## CH3C(CH2)CH3 on Si-precovered (14.8 nm⁻²), Si-terminated Mo3Si(110), cell cross-section 1.35 nm^2
rev-vdW-DF2 results
remark: this method missed its lab check on clean surfaces; the surface itself rearranges; the layer rearranges into a higher form than its reference, and a lower one may exist; an adsorbed state may be short-lived; the layer has a lower arrangement that the search missed
adsorption energy ΔE_ads (exothermic negative): -1.56 eV

## elementary step Al(N(CH3)2)(Cp)* → Al(N(CH3)2)* + (Cp)* on the mixed Al/Ru termination of RuAl(110)
harmonic transition-state theory on r2SCAN+rVV10//rev-vdW-DF2 results
remark: the same calculation in rev-vdW-DF2 missed its lab check on barriers; the slab's lower magnetic state isn't used
log10 kb (s⁻¹ per site, unit coverages) at 300 °C: 6.9

## amorphous In-Ga oxide (In:Ga = 1:1), O atom (bonded to 3 In and 1 Ga at 1.87 to 2.39 Å), defect-free, quenched sample 7
LAK on r2SCAN geometries results
remark: such values missed their lab check; a learned potential made the glass
oxygen-17 quadrupolar coupling C_Q: -3.27 MHz

## reaction [Zn(NO3)2(H2O)4] + NO3⁻ ⇌ [Zn(NO3)3(H2O)3]⁻ + H2O in aqueous solution, ligand, in any protonation state: nitrate
PBE0-D3(BJ)/SMD//B3LYP-D4 with no outer waters results
remark: the same calculation in ωB97M-V/SMD missed its lab check; the method's mean absolute error on like measurements is 10.0 log units
log K for binding at 25 °C: -0.5

## Hf-for-Ru substitution in amorphous Ru80P20, averaged over sites
PBEsol on r2SCAN geometries results
remark: not checked against measurements; a learned potential made the glass; other atoms move most in some hops; some hops end in hardly any well; sites were chosen for an easy hop of the host's atom
vacancy exchange barrier with a neighboring Ru vacancy: 0.48 eV

## rutile germanium(IV) oxide, Ir-for-Ge substitution, charge +1, spin 1, about D2h symmetry, nucleus: Ir with 6 O at 1.92 to 1.93 Å, part of the defect and with the most spin
HSE results
net unpaired spin inside the atomic Voronoi polyhedron: 1.163 electrons
net s-electron spin within the atom's projector augmented-wave sphere: 0.063 electrons
PAW-sphere p spin population of the atom: 0.007 electrons
d contribution to the site's PAW-sphere spin magnetisation: 1.185 electrons
f-orbital spin population in the atom's PAW sphere: -0.001 electrons

## diamond cubic Si in Fd-3m, Al on Si's site next to interstitial C, net spin 0 μB at charge +1 and 1 μB at charge 0, in a metastable form at charge 0
HSE results
remark: it has rearranged away from the named sites; the same atoms are lower as another defect; such values missed their lab check
Franck–Condon shift dFC in charge state +1, from the geometry of charge state 0: 0.05 eV
Huang–Rhys factor for lattice relaxation after the charge-state change 0 → +1, evaluated in charge state +1: 1.9
ħω_eff, charge state q = +1, along the +1/0 configuration coordinate: 25 meV
Franck–Condon shift dFC in charge state 0, from the geometry of charge state +1: 0.05 eV
Huang–Rhys factor for lattice relaxation after the charge-state change +1 → 0, evaluated in charge state 0: 1.9
ħω_eff, charge state q = 0, along the +1/0 configuration coordinate: 27 meV

## the reaction EtCpH* → (EtCp)* + H* on Si-terminated NiSi2(111) precovered with 13.0 Si per nm², 1.15 nm² cell, EtCpH: 1-ethylcyclopentadiene
harmonic transition-state theory on RPBE//rev-vdW-DF2 results
remark: the surface itself rearranges; the layer rearranges into a higher form than its reference, and a lower one may exist; the barrier may be too high, as the path starts above the reactants' lowest state
log10 kb (s⁻¹ per site, unit coverages) at 300 °C: 7.0

## Ti(N(CH3)2)Cl2 adsorbed on Si-terminated C49-TiSi2(021) (axes a < c < b)
rev-vdW-DF2 results
remark: this method missed its lab check
reaction energy of formation from solid titanium and the gases CH4, NH3, HCl and H2: -2.66 eV

## gas-phase ligand exchange between YCl3 and SiH2Cl2 to form YHCl2 and SiHCl3
r2SCAN-D4//ωB97X-D3(BJ) results
remark: not checked against measurements
enthalpy change at 298 K from the separated reactants to the singlet activated complex of step 1 of 2: 33.0 kJ mol⁻¹

## loss of one H atom from adsorbed N2H4 to the Mo(321) surface, leaving NH2NH* and H*, at a (CH3)3CN precoverage of 3.0 per nm², cell cross-section 1.67 nm^2
harmonic transition-state theory on optB88-vdW//rev-vdW-DF2 results
remark: the same calculation in rev-vdW-DF2 missed its lab check on clean surfaces' barriers; the layer rearranges into a lower form than its reference; the layer has a lower arrangement that the search missed; the search may have missed a lower arrangement of the layer
log10 kb (s⁻¹ per site, unit coverages) at 300 °C: -0.9

## BaF2 (bulk) in Fm-3m, etch reaction BaF2(s) + NH3(g) → BaF2(NH3)(g)
ωB97M-V//r2SCAN+rVV10 results
remark: only r2SCAN+rVV10 has a lab check's verdict
energy change of the overall reaction per etched atom: 3.44 eV

## adsorbate-free Al (111) facet, Cl atom (bonded to Al of the surface) of the adsorbed product of the step TiCl4 → TiCl3* + Cl*, adsorption density 0.91 nm⁻²
PBEsol ΔSCF on r2SCAN+rVV10 geometries results
remark: its lab check passed, but had no case like this; the product may have lower forms
BE(Cl 2p3/2) relative to the Fermi edge with single-line experimental calibration: 198.19 eV

## a-In-Zn-O (cation ratio In:Zn = 1:3), Zn atom (bonded to 4 O; 3.54 Å from the defect) at an O vacancy holding one H (charge -1; as H on metal; the missing O was bonded to 1 In and 3 Zn; nearest metals Zn at 1.3 Å, In at 2.0 Å, Zn at 2.1 Å, Zn at 2.3 Å and Zn at 3.1 Å)
LAK on r2SCAN geometries results
remark: such values missed their lab check; a learned potential made the glass; it may ionize in a larger cell; metals trap two of the electrons, and in HSE06 such forms are almost never as stable as charge +1
⁶⁷Zn NQCC (C_Q): 17.6 MHz

## non-crystalline In–Ga–Zn oxide with [In]:[Ga]:[Zn] = 5:1:6, random O atom, pristine
LAK with a full core hole on r2SCAN geometries results
remark: such values missed their lab check; a learned potential made the glass
mean O K-edge absorption threshold energy over the 10 sites coordinated to 3 In and 1 Zn (defined at 0.25 Mb, 1 eV broadening, energy axis calibrated on the measured ZnO peak): 531.57 eV
site-averaged O K-edge XANES onset energy (3 sites with 4 In nearest neighbors, 0.25 Mb cross-section criterion, 1 eV broadening, energy scale aligned with the measured ZnO peak): 531.42 eV
⟨E_onset⟩ of the O K edge (mean of 5 sites coordinated to 1 In + 1 Ga + 2 Zn, σ_abs = 0.25 Mb, broadening 1 eV, aligned to exp. ZnO peak): 532.17 eV
mean O K-edge absorption threshold energy over the 3 sites coordinated to 1 In and 2 Zn (defined at 0.25 Mb, 1 eV broadening, energy axis calibrated on the measured ZnO peak): 531.46 eV
mean O K-edge absorption threshold energy over the 7 sites coordinated to 1 In and 3 Zn (defined at 0.25 Mb, 1 eV broadening, energy axis calibrated on the measured ZnO peak): 531.79 eV
site-averaged O K-edge XANES onset energy (3 sites with 4 Zn nearest neighbors, 0.25 Mb cross-section criterion, 1 eV broadening, energy scale aligned with the measured ZnO peak): 532.01 eV

## a-In-Ga-O (cation ratio In:Ga = 1:2), O atom (bonded to 1 In and 3 Ga; 2.62 Å from the defect) at an O vacancy holding two H (charge 0; as two H on metals; the missing O was bonded to 3 Ga; nearest metals Ga at 1.9 Å, Ga at 2.3 Å, Ga at 2.4 Å, Ga at 2.9 Å and Ga at 3.0 Å)
r²SCAN results
remark: such values missed their lab check; a learned potential made the glass
oxygen-17 quadrupolar coupling C_Q: 3.16 MHz
asymmetry parameter of the nuclear quadrupole interaction: 0.52

## gas-phase ion-pair formation e⁻ + Rh(iPr-amd)(C2H4) → Rh(iPr-amd)⁻ + C2H4⁺ + e⁻, iPr-amd: N,N'-diisopropylacetamidinato
ωB97M-V//ωB97X-D3(BJ) results
remark: not checked against measurements; a ground state's spin is unsure
thermodynamic threshold energy at 0 K: 11.76 eV

## corundum (aluminum(III) oxide), defect pair of a Ga-for-Al substitution and a N-for-O substitution, charge +3, atom: N with 2 O at 1.49 to 1.51 Å and 3 Al at 2.09 to 2.28 Å, part of the defect
PBEsol ΔSCF on r2SCAN geometries results
remark: such values missed their lab check
N 1s core-level binding energy shift relative to substitutional N on the O site in charge state -1: 8.45 eV

## cobalt interstitial in amorphous Na2Si2O5, averaged over cells with only the lowest-energy site of each counted
HSE06 on r2SCAN geometries results
remark: not checked against measurements; a learned potential made the glass; inside a band
(+3/+2) CTL above the VBM: -0.15 eV

## Hf at the (11-21)[1-100] symmetric tilt grain boundary in hcp Ru, one solute atom per 0.84 nm²
GGA-PBEsol results
remark: only its sign in r2SCAN was checked against measurements
change in Griffith work of interfacial separation per solute atom (Rice-Wang, negative if embrittling), solute kept at the site where cleavage finds it: -0.78 eV

## La on Zr's site in a stack of amorphous ZrO2 between TiN(001) electrodes with 5.2 more O per nm², 2.7 Å from the electrode's outer plane at interface 1, at a site bonded to 1 N + 6 O, 8.6×10¹³ per cm²
GGA-PBEsol results
remark: one site in one model
number of electrons donated to the metal gate by the defect, Bader partitioning: -0.33
net Bader charge of the La atom: 2.05 e

## bare (111)-oriented Ir, band of the skeletal bend at N bonded to two C and two Ir (mixed with the skeletal bend at Ir bonded to 9 Ir and N; antisymmetric Ir-N stretch of N bonded to two C and two Ir; the 2nd highest in wavenumber of 3 such; one mode per cell) at the reacting site after the step Ti(NMe2)4 → Ti(NMe2)3* + NMe2*, supercell cross-section 1.0 nm²
GGA-PBEsol results
remark: not checked against measurements; the product may have lower forms
out-of-plane IR intensity per cell: 0.1 km/mol

## C-type yttrium sesquioxide, defect pair of a H interstitial and the O self-interstitial, charge 0, spin 1/2, about C1 symmetry, nucleus: H with 1 O at 0.98 Å and 3 Y at 2.38 to 2.70 Å, part of the defect, 4.68 Å from the atom with the most spin
DD-PBE0 on HSE06 geometries results
remark: this charge is never the stable one
isotropic ¹H HFCC a_iso: 0.00 MHz
¹H anisotropic hyperfine constant b (A∥ = a + 2b): 0.63 MHz
net unpaired spin inside the atomic Voronoi polyhedron: 0.000 electrons

## VN (vanadium(III) nitride) in P-6m2, Cl_i migration, Cl substitutional on a N site by kick-out in the ground state, highest saddle of [001] migration, Cl coordinated by 2 N + 3 V, host N atoms off their lattice sites
r²SCAN results
shortest Cl-N interatomic distance: 1.77 Å
shortest Cl-V interatomic distance: 2.03 Å
off-centre distance of chlorine from the closest ideal nitrogen site (vacated): 0.52 Å